| compound | space group | system | functional | remark | result |
|---|---|---|---|---|---|
| C3H3BrN2O3 | No. 11 | ε_biax = +1% in the (001) plane | r²SCAN+rVV10 | - | computed lowest direct bandgap 3.292 eV |
| intermetallic Cr4FeCoAl6 | No. 38 | - | PET-OMat-S (machine-learned potential) | not the ground state | V/N 13.1 Å³ per atom |
| C6H16B2Cl4N2 | No. 2 | ε_biax = +1.5% in the (001) plane | HSE06+D3 | - | V/N 10.2 Å³ per atom |
| Ti4CoO8 | C2/m | - | DFT (r2SCAN) | - | average DOS within approximately ±0.4 eV of the Fermi level 0.428 states/eV per atom; spin polarisation near the Fermi level -73.68 %; largest on-site spin moment 2.149 μB |